Compound	Symmetry	experiment	Theory	Remark	Formation enthalpy [eV/atom]
HfSnSi2O8	I-4m2	-	revPBE	doubtful: it includes the strain energy of another functional's geometry	-2.41
trigonal CN2Nb3	#164	-	PBEsol	-	-1.03
Bi2Te2S	R3m	-	r2SCAN+rVV10	-	-0.31
trigonal AsBGaSb	#156	-	PBEsol	-	0.23
rhombohedral N4NbTaTi2	#160	-	PBEsol	-	-1.56
tetragonal Fe2HfO6Sr	#123	-	PBEsol	doubtful: it includes the strain energy of another functional's geometry	-2.07
AgPbLaTeO6	F-43m	-	r2SCAN	-	-1.53
orthorhombic Hg3NaO2	#51	-	PBE+D3(BJ)	-	-0.30
MgCrO4	Cmcm	MgCrO4 (phase not stated): formation enthalpy = -318.3 kcal/mol	LAK	doubtful: it includes the strain energy of another functional's geometry	-2.33
tetragonal LaLiOS	#129	-	r2SCAN	doubtful: it includes the strain energy of another functional's geometry	-2.74
orthorhombic NbSi6Ti2	#21	-	PBE	-	-0.56
orthorhombic GeSi3Sn2	#44	-	LDA	-	0.11